rev-vdW-DF2 predicts that the band of the torsion of OH bonded to Si (one mode per cell) at the reacting site after the step O-H* + SiMe3(OMe) → O-SiMe2(OMe)* + CH4 on hydroxylated (101) face of α-cristobalite SiO2 with 4.9 OH nm⁻² present as single silanols (1.6 nm² cell) (remark: such values missed their lab check in r2SCAN+rVV10; the product may have lower forms; less sure, as it couples to atoms that were held) has a harmonic frequency ω of 625 cm-1.